{"formula": "Sr₅InGa₂", "sg": "I4/mcm", "xc": "r2SCAN meta-GGA", "unscreened plasma frequency [eV]": 1.74, "vF,rms [×10⁵ m/s]": 2.61, "ρ0 × λ [×10⁻¹⁶ Ω m²]": 45.9, "lowest plasma frequency ωp [eV]": 1.40, "largest principal plasma frequency [eV]": 1.89, "resistivity–mean free path product along the best axis [×10⁻¹⁶ Ω m²]": 40.6}
{"formula": "La₄Rh₂Pd₅", "sg": "P2/m", "xc": "r2SCAN meta-GGA", "unscreened plasma frequency [eV]": 2.77, "vF,rms [×10⁵ m/s]": 4.39, "ρ0 × λ [×10⁻¹⁶ Ω m²]": 29.3, "lowest plasma frequency ωp [eV]": 2.53, "largest principal plasma frequency [eV]": 3.08, "resistivity–mean free path product along the best axis [×10⁻¹⁶ Ω m²]": 24.0}
{"formula": "Ag₆Ga₂Al", "sg": "P1̄", "xc": "r2SCAN meta-GGA", "unscreened plasma frequency [eV]": 6.82, "vF,rms [×10⁵ m/s]": 10.8, "ρ0 × λ [×10⁻¹⁶ Ω m²]": 12.0, "lowest plasma frequency ωp [eV]": 6.10, "largest principal plasma frequency [eV]": 7.26, "resistivity–mean free path product along the best axis [×10⁻¹⁶ Ω m²]": 10.7}
{"formula": "BaAuGa₂", "sg": "Cmcm", "xc": "r2SCAN meta-GGA", "unscreened plasma frequency [eV]": 4.30, "vF,rms [×10⁵ m/s]": 6.68, "ρ0 × λ [×10⁻¹⁶ Ω m²]": 18.6, "lowest plasma frequency ωp [eV]": 3.37, "largest principal plasma frequency [eV]": 4.96, "resistivity–mean free path product along the best axis [×10⁻¹⁶ Ω m²]": 14.6}